| Formula | Space group | Functional | Hole effective mass (harmonic mean over directions) [m_e] | Mixing energy relative to K4InBr5 and K4InCl5 in the I4/m structure [meV/atom] |
|---|---|---|---|---|
| K4InBr4Cl | I4/m | r²SCAN | 1.161 | 4.230 |